{"compound": "Ho6FeSb2", "space_group": "#189", "method": "r²SCAN+rVV10", "local magnetic moment on Fe excluding 4f moments [μ_B]": 2.57}
{"compound": "KCu2PdBr8", "space_group": "#2", "method": "HSE06 hybrid DFT", "calculated E_g [eV]": 0.37}
{"compound": "CeCrPO", "space_group": "#129", "method": "r2SCAN meta-GGA", "mean Ce Bader volume [Å^3]": 17.5, "mean Cr Bader volume [Å^3]": 12.2, "mean P Bader volume [Å^3]": 23.6, "mean O Bader volume [Å^3]": 11.9}
{"compound": "Li6MgO4", "space_group": "#137", "method": "r2SCAN meta-GGA", "shortest Li–O bond length [Å]": 1.91, "shortest Mg–O bond length [Å]": 1.96}